Computed values

We ran r²SCAN on an In atom (bonded to 6 O; 2.52 Å from the defect) at interstitial H (charge -1; as a hydroxyl; nearest metals Zn at 2.4 Å, Zn at 2.4 Å, Zn at 2.5 Å, In at 2.5 Å and In at 3.1 Å) in non-crystalline In-Zn oxide of metal composition In:Zn = 5:1 (remark: not checked against measurements; a learned potential made the glass; metals trap two of the electrons, and in HSE06 such forms are almost never as stable as charge +1; includes a lasting rearrangement of the glass; without the cell's charged background, about 0.2 eV higher per unit of positive charge; with the core hole its sign may differ) and found that its initial-state chemical shift of the In 1s binding energy from its mean in the defect-free film is 0.06 eV and its change in the atom's initial-state In 1s binding energy on introducing the defect is 0.17 eV. We ran r²SCAN on an In atom (bonded to 5 O; to 6 O without the defect; 3.01 Å from the defect) at interstitial H (charge -1; as a hydroxyl; nearest metals In at 2.5 Å, In at 2.6 Å, In at 2.7 Å, In at 2.7 Å and In at 3.0 Å) in amorphous 10:1:1 indium-gallium-zinc oxide (remark: not checked against measurements; a learned potential made the glass; it may ionize in a larger cell; metals trap two of the electrons, and in HSE06 such forms are almost never as stable as charge +1; includes a lasting rearrangement of the glass; without the cell's charged background, about 0.2 eV higher per unit of positive charge; with the core hole its sign may differ) and found that its initial-state chemical shift of the In 1s binding energy from its mean in the defect-free film is 0.17 eV and its change in the atom's initial-state In 1s binding energy on introducing the defect is 0.14 eV. When an In atom (bonded to 5 O; 2.59 Å from the defect) at interstitial H (charge +1; as a hydroxyl; nearest metals Ga at 2.4 Å, Ga at 2.6 Å, In at 2.6 Å, Zn at 2.8 Å and In at 3.3 Å) in amorphous 1:4:1 indium-gallium-zinc oxide is calculated with r²SCAN (remark: not checked against measurements; a learned potential made the glass; includes a lasting rearrangement of the glass; without the cell's charged background, about 0.2 eV higher per unit of positive charge; with the core hole its sign may differ), the initial-state chemical shift of the In 1s binding energy from its mean in the defect-free film is 0.48 eV and the change in the atom's initial-state In 1s binding energy on introducing the defect is 0.30 eV. We ran r²SCAN on an In atom (bonded to 5 O; 3.86 Å from the defect) at an O vacancy (charge 0; the missing O was bonded to 1 In and 2 Zn; nearest metals Zn at 1.7 Å, In at 1.8 Å, Zn at 2.4 Å, In at 3.5 Å and In at 3.5 Å) in non-crystalline In-Zn oxide of metal composition In:Zn = 2:1 (remark: not checked against measurements; a learned potential made the glass; includes a lasting rearrangement of the glass; with the core hole its sign may differ) and found that its initial-state chemical shift of the In 1s binding energy from its mean in the defect-free film is 0.30 eV and its change in the atom's initial-state In 1s binding energy on introducing the defect is 0.12 eV.